DFT results

ZnSiN₂ (zinc silicon nitride) (space group P6̄m2, No. 187) was studied in DFT (r2SCAN) (remark: doubtful), where its density of states within about 0.2 eV of the Fermi level equals 0.061 states/eV per atom. Within DFT (PBE), InVTe₄ (space group P2₁/m, No. 11) (ferromagnetic configuration) (remark: doubtful: it includes the strain energy of another functional's geometry) is found to have a formation energy of -0.1 eV per atom.